Calculated properties

1. amorphous In-Ga-Zn-O (In:Ga:Zn = 2:3:1), In atom (neighbours O at 2.01, 2.02, 2.11 and 2.16 Å; nearest metal Ga at 3.34 Å; 4.11 Å from the defect) at an O vacancy (charge +1; the missing O was bonded to 1 In and 2 Ga; nearest metals Ga at 1.7 Å, In at 2.1 Å, Ga at 2.3 Å, Ga at 3.2 Å and Ga at 3.7 Å): r²SCAN (remark: not checked against measurements; a learned potential made the glass; this method's Ga and In couplings were 30 to 70% too small in two measured radicals; the isotropic part lacks core polarization; this form is never the stable one in HSE06) a_iso(¹¹⁵In) 74.5 MHz, principal hyperfine parameter Aii of ¹¹⁵In (smallest in magnitude) 72.9 MHz, principal value of A(¹¹⁵In) with the second-largest magnitude 73.4 MHz, ¹¹⁵In hyperfine interaction along the principal axis of strongest coupling 77.3 MHz
2. amorphous In-Ga-Zn oxide (In:Ga:Zn = 2:1:3), In atom (neighbours O at 2.07, 2.09, 2.16 and 2.51 Å; nearest metal Ga at 2.96 Å; 2.2 Å from the defect) at an O vacancy holding one H (charge 0; as H on metal; the missing O was bonded to 2 In, 1 Ga and 1 Zn; nearest metals Zn at 2.1 Å, In at 2.2 Å, In at 2.2 Å, Ga at 2.2 Å and Zn at 3.4 Å): HSE06 on r²SCAN geometries (remark: not checked against measurements; a learned potential made the glass; this method's Ga and In couplings were 30 to 70% too small in two measured radicals; the isotropic part lacks core polarization; this form is never the stable one in HSE06) a_iso(¹¹⁵In) 1417 MHz, principal hyperfine parameter Aii of ¹¹⁵In (smallest in magnitude) 1336 MHz, principal value of A(¹¹⁵In) with the second-largest magnitude 1344 MHz, ¹¹⁵In hyperfine interaction along the principal axis of strongest coupling 1571 MHz
3. amorphous In-Ga oxide (In:Ga = 1:5), In atom (neighbours O at 2.13, 2.14, 2.14, 2.14, 2.21 and 2.33 Å; nearest metal Ga at 3.14 Å; 4.87 Å from the defect) at an O vacancy (charge +1; the missing O was bonded to 1 In and 2 Ga; nearest metals Ga at 1.7 Å, In at 1.9 Å, Ga at 2.3 Å, Ga at 3.2 Å and Ga at 3.4 Å): LAK on r²SCAN geometries (remark: not checked against measurements; a learned potential made the glass; the isotropic part lacks core polarization; this form is never the stable one in HSE06) a_iso(¹¹⁵In) 38.1 MHz, principal hyperfine parameter Aii of ¹¹⁵In (smallest in magnitude) 36.0 MHz, principal value of A(¹¹⁵In) with the second-largest magnitude 36.3 MHz, ¹¹⁵In hyperfine interaction along the principal axis of strongest coupling 41.9 MHz
4. amorphous phase of InGaZnO₄ (3 K/ps quench), In atom (neighbours O at 2.13, 2.16, 2.18, 2.18 and 2.22 Å; nearest metal Ga at 3.10 Å; 2.36 Å from the defect) at an O vacancy (charge +1; the missing O was bonded to 3 In; nearest metals In at 1.8 Å, In at 2.3 Å, In at 2.4 Å, Ga at 2.9 Å and Ga at 3.5 Å): LAK on r²SCAN geometries (remark: not checked against measurements; a learned potential made the glass; it may ionize in a larger cell; the isotropic part lacks core polarization; this form is never the stable one in HSE06) a_iso(¹¹⁵In) 186 MHz, principal hyperfine parameter Aii of ¹¹⁵In (smallest in magnitude) 180 MHz, principal value of A(¹¹⁵In) with the second-largest magnitude 180 MHz, ¹¹⁵In hyperfine interaction along the principal axis of strongest coupling 199 MHz
5. In-Zn-O in the amorphous phase (In:Zn at. ratio 1:2), In atom (neighbours O at 2.09, 2.13, 2.16, 2.20 and 2.21 Å; nearest metal Zn at 3.14 Å; 2.42 Å from the defect) at an O vacancy (charge +1; the missing O was bonded to 3 In and 2 Zn; nearest metals Zn at 1.8 Å, In at 2.2 Å, In at 2.4 Å, Zn at 2.5 Å and In at 2.7 Å): LAK on r²SCAN geometries (remark: not checked against measurements; a learned potential made the glass; it may ionize in a larger cell; the isotropic part lacks core polarization; this form is never the stable one in HSE06) a_iso(¹¹⁵In) 43.0 MHz, principal hyperfine parameter Aii of ¹¹⁵In (smallest in magnitude) 39.0 MHz, principal value of A(¹¹⁵In) with the second-largest magnitude 40.0 MHz, ¹¹⁵In hyperfine interaction along the principal axis of strongest coupling 50.0 MHz
6. amorphous In-Ga-Zn-O (In:Ga:Zn = 1:3:2), In atom (neighbours O at 2.04, 2.07, 2.09 and 2.14 Å; nearest metal Zn at 3.29 Å; 2.37 Å from the defect) at an O vacancy (charge +1; the missing O was bonded to 2 In, 1 Ga and 1 Zn; nearest metals In at 2.1 Å, Zn at 2.2 Å, In at 2.4 Å, Ga at 3.0 Å and Zn at 3.1 Å): LAK on r²SCAN geometries (remark: not checked against measurements; a learned potential made the glass; the isotropic part lacks core polarization; this form is never the stable one in HSE06) a_iso(¹¹⁵In) 109 MHz, principal hyperfine parameter Aii of ¹¹⁵In (smallest in magnitude) 102 MHz, principal value of A(¹¹⁵In) with the second-largest magnitude 104 MHz, ¹¹⁵In hyperfine interaction along the principal axis of strongest coupling 121 MHz
7. amorphous In-Ga-Zn-O (In:Ga:Zn = 5:1:6), In atom (neighbours O at 2.05, 2.09 and 2.22 Å; nearest metal Zn at 3.09 Å; 2.04 Å from the defect) with the most spin in its sphere at an O vacancy (charge +1; the missing O was bonded to 1 In and 3 Zn; nearest metals In at 2.0 Å, Zn at 2.4 Å, Zn at 2.5 Å, Zn at 2.7 Å and Zn at 3.7 Å): r²SCAN (remark: not checked against measurements; a learned potential made the glass; this method's Ga and In couplings were 30 to 70% too small in two measured radicals; the isotropic part lacks core polarization; this form is never the stable one in HSE06) a_iso(¹¹⁵In) 4551 MHz, principal hyperfine parameter Aii of ¹¹⁵In (smallest in magnitude) 4442 MHz, principal value of A(¹¹⁵In) with the second-largest magnitude 4446 MHz, ¹¹⁵In hyperfine interaction along the principal axis of strongest coupling 4763 MHz
8. amorphous In-Ga-Zn oxide (In:Ga:Zn = 2:1:2), In atom (neighbours O at 2.09, 2.18, 2.20, 2.20 and 2.22 Å; nearest metal Zn at 3.05 Å; 4.85 Å from the defect) at an O vacancy (charge +1; the missing O was bonded to 2 In and 2 Zn; nearest metals Zn at 1.8 Å, Zn at 1.9 Å, In at 2.2 Å, In at 2.6 Å and Ga at 3.3 Å): r²SCAN (remark: not checked against measurements; a learned potential made the glass; it may ionize in a larger cell; this method's Ga and In couplings were 30 to 70% too small in two measured radicals; the isotropic part lacks core polarization; this form is never the stable one in HSE06) a_iso(¹¹⁵In) 89.2 MHz, principal hyperfine parameter Aii of ¹¹⁵In (smallest in magnitude) 88.4 MHz, principal value of A(¹¹⁵In) with the second-largest magnitude 88.7 MHz, ¹¹⁵In hyperfine interaction along the principal axis of strongest coupling 90.4 MHz
9. amorphous In-Ga-Zn-O (In:Ga:Zn = 2:1:1), In atom (neighbours O at 2.11, 2.13, 2.14, 2.21 and 2.27 Å; nearest metal Ga at 3.29 Å; 4.88 Å from the defect) at an O vacancy (charge +1; the missing O was bonded to 4 In; nearest metals In at 1.9 Å, In at 2.3 Å, In at 2.5 Å, In at 2.7 Å and In at 3.6 Å): LAK on r²SCAN geometries (remark: not checked against measurements; a learned potential made the glass; the isotropic part lacks core polarization; this form is never the stable one in HSE06) a_iso(¹¹⁵In) 58.6 MHz, principal hyperfine parameter Aii of ¹¹⁵In (smallest in magnitude) 56.7 MHz, principal value of A(¹¹⁵In) with the second-largest magnitude 56.9 MHz, ¹¹⁵In hyperfine interaction along the principal axis of strongest coupling 62.0 MHz
10. amorphous In-Ga-Zn-O (In:Ga:Zn = 1:4:1), In atom (neighbours O at 2.07, 2.11, 2.16, 2.25 and 2.37 Å; nearest metal Zn at 3.15 Å; 6.42 Å from the defect) at an O vacancy holding one H (charge 0; as H on metal; the missing O was bonded to 3 Ga; nearest metals Ga at 1.8 Å, Ga at 2.0 Å, Ga at 2.3 Å, In at 2.9 Å and Zn at 3.1 Å): HSE06 on r²SCAN geometries (remark: not checked against measurements; a learned potential made the glass; the structure isn't a minimum in HSE06; this method's Ga and In couplings were 30 to 70% too small in two measured radicals; the isotropic part lacks core polarization; this form is never the stable one in HSE06) a_iso(¹¹⁵In) 42.4 MHz, principal hyperfine parameter Aii of ¹¹⁵In (smallest in magnitude) 41.0 MHz, principal value of A(¹¹⁵In) with the second-largest magnitude 41.0 MHz, ¹¹⁵In hyperfine interaction along the principal axis of strongest coupling 45.1 MHz
11. amorphous In-Ga-Zn-O (In:Ga:Zn = 3:2:1), In atom (neighbours O at 2.03, 2.11, 2.21 and 2.62 Å; nearest metal Ga at 3.37 Å; 1.85 Å from the defect) with the most spin in its sphere at an O vacancy (charge +1; the missing O was bonded to 2 In and 1 Ga; nearest metals In at 1.8 Å, In at 2.1 Å, Ga at 2.3 Å, In at 3.0 Å and Ga at 3.4 Å): HSE06 on r²SCAN geometries (remark: not checked against measurements; a learned potential made the glass; it may ionize in a larger cell; this method's Ga and In couplings were 30 to 70% too small in two measured radicals; the isotropic part lacks core polarization; this form is never the stable one in HSE06) a_iso(¹¹⁵In) 4702 MHz, principal hyperfine parameter Aii of ¹¹⁵In (smallest in magnitude) 4608 MHz, principal value of A(¹¹⁵In) with the second-largest magnitude 4613 MHz, ¹¹⁵In hyperfine interaction along the principal axis of strongest coupling 4885 MHz
12. amorphous In-Ga-Zn-O (In:Ga:Zn = 5:1:3), In atom (neighbours O at 2.08, 2.15, 2.18, 2.22, 2.31 and 2.37 Å; nearest metal Zn at 3.01 Å; 2.67 Å from the defect) at interstitial H (charge 0; as H on metal; nearest metals Zn at 1.7 Å, In at 2.7 Å, In at 2.9 Å, Zn at 2.9 Å and In at 3.5 Å): r²SCAN (remark: a learned potential made the glass; the structure isn't a minimum in HSE06; this method's Ga and In couplings were 30 to 70% too small in two measured radicals; the isotropic part lacks core polarization; this form is never the stable one in HSE06) a_iso(¹¹⁵In) -78.1 MHz, principal hyperfine parameter Aii of ¹¹⁵In (smallest in magnitude) -76.2 MHz, principal value of A(¹¹⁵In) with the second-largest magnitude -78.1 MHz, ¹¹⁵In hyperfine interaction along the principal axis of strongest coupling -80.0 MHz